{"compound": "H5NCl2", "space_group": "Imm2, No. 44", "system": "under 8 GPa", "method": "HSE06+D3", "lattice constant a [Å]": 5.083, "lattice constant b [Å]": 5.252, "lattice constant c [Å]": 6.350, "density [g/cm³]": 1.762, "mean distance to the nearest neighbour [Å]": 1.205, "shortest distance from H to its first shell of neighbours [Å]": 1.024}
{"compound": "La2InGaO6", "space_group": "R-3, No. 148", "method": "DFT-HSE06", "lattice constant a [Å]": 5.719, "lattice constant c [Å]": 13.62, "density [g/cm³]": 7.210, "mean distance to the nearest neighbour [Å]": 2.078}